Computed values

Ni1 Pd1 Rh1 V1 (space group I-4m2, #119) by r2SCAN -> atomic volume 13.0 Å³ per atom
MgTiNi2Sn2 (space group R3m) by r2SCAN -> electronic density of states N(EF) with SO coupling 0.68 per eV per atom
Ca2Ga3Al4Ge (space group P-4m2) by r2SCAN -> heat of formation -0.33 eV atom⁻¹
O19 Y2 Zr8 (space group P-4m2, #115) by r2SCAN -> energy offset between the first and second valence bands 0.54 eV
Ba1 Mg1 Se4 Sr2 (space group Cmcm, #63) by r²SCAN+rVV10 shifted to the HSE06 gap -> absorption threshold for vertical transitions at α = 1 μm⁻¹ 3.22 eV, calculated optical absorption onset relative to Eg 0.42 eV, absorption threshold for vertical transitions at α = 10 μm⁻¹ 4.20 eV, direct contribution to the absorption coefficient at 589 nm 0.00 per μm, ideal solar conversion efficiency of a 0.5 micron thick PV cell without phonon-assisted absorption 2.7 %
As1 Pd1 Zr1 (space group P-62m, #189) by r2SCAN -> ρ × λ (worst axis) 26.0 ×10⁻¹⁶ Ω m², degree of spin polarization of the current -14 %
K3CeBi3Se8 (space group R-3m) by r²SCAN+rVV10 -> K0 32 GPa
C1 O5 Y2 (space group C2/c, #15) by r2SCAN -> electron DOS mass mde 1.9 mₑ, effective conduction band density of states (300 K) 6.6e+19 cm⁻³, gap to the next-higher conduction band 0.00 eV, mh 4.3 mₑ, density-of-states mass md* for holes 5.2 mₑ, valence band effective density of states Nv at 300 K 3e+20 cm⁻³
La1 S1 Te1 (space group P4/nmm, #129) by r²SCAN+rVV10 -> PDOS(EF) of lanthanum 5d orbitals per eV per atom of La 0.20, PDOS(EF) of lanthanum 4f orbitals per eV per atom of La 0.084, PDOS(EF) of tellurium 5s orbitals per eV per atom of Te 0.025, PDOS(EF) of tellurium 5p orbitals per eV per atom of Te 0.32, PDOS(EF) of sulfur 3p orbitals per eV per atom of S 0.020
Ir1 Pt1 Ru1 V1 (space group Pmmm, #47) by r2SCAN -> intraband plasma frequency 5.48 eV, rms electron group velocity at EF 6.18 ×10⁵ m/s, bulk resistivity × electron mean free path 10.9 ×10⁻¹⁶ Ω m², plasma frequency along the direction where it is lowest 5.11 eV, highest plasma frequency ωp in any direction 5.89 eV, ρλ product along the best axis 9.56 ×10⁻¹⁶ Ω m²
CoNiGa2 (space group P4/mmm) by r2SCAN -> bare Drude plasma energy 6.27 eV, minimum unscreened plasma energy over polarizations 5.71 eV, first (lowest) plasmon energy 18.09 eV, absorptance averaged over the solar spectrum in the opaque limit 45 %, daylight transmission at 10 nm thickness 38 %, width of the hyperbolic frequency range 0.00 eV
Au1 Mn2 Se4 (space group C2/m, #12) by r2SCAN -> shortest Au–Se bond length 2.40 angstrom, shortest Mn–Se bond length 2.49 angstrom
Br1 Cs1 F4 (space group Immm, #71) by r2SCAN -> mh* along b 2.6 mₑ, hole effective mass along the a axis 3.2 mₑ
LaPrI6 (space group Amm2) by HSE06 (remark: 4f levels left out) -> calculated minimum vertical gap between the valence and conduction bands 2.80 eV, bandgap calculated with spin–orbit coupling (SOC) 2.35 eV, calculated min. direct gap (incl. SOC) 2.62 eV
C12H8Cl2N4Pd (space group P2_1/c, #14) by r²SCAN+rVV10 -> electron DOS mass mde 7.0 mₑ, effective conduction band density of states (300 K) 4.7e+20 cm⁻³, gap to the next-higher conduction band 0.00 eV, mh 4.0 mₑ, density-of-states mass md* for holes 4.7 mₑ, valence band effective density of states Nv at 300 K 2.5e+20 cm⁻³
Gd1 In3 S6 (space group P2_1/m, #11) by r2SCAN -> depth of the opposite-spin VBM below the overall VBM 0.04 eV, energy separation between the spin-up and spin-down conduction band minima 0.02 eV